First-principles data

baddeleyite-type HfO2, H–N complex (H_i–N_i), N↑ − N↓ equivalent to 1 μB at q = +1 and 0 μB at q = 0, higher-lying local minimum at q = +1 by DD-r2SCAN (remark: one charge is never the lowest (negative U); such values missed their lab check) -> reorganization energy in charge state +1, from the optimized geometry of charge state 0 1.48 eV, electron–phonon coupling strength (Huang–Rhys factor) in charge state +1, from the geometry of charge state 0 54, ħΩ (charge +1, +1/0 configuration coordinate) 23 meV, reorganization energy in charge state 0, from the optimized geometry of charge state +1 1.89 eV, electron–phonon coupling strength (Huang–Rhys factor) in charge state 0, from the geometry of charge state +1 53, ħΩ (charge 0, +1/0 configuration coordinate) 33 meV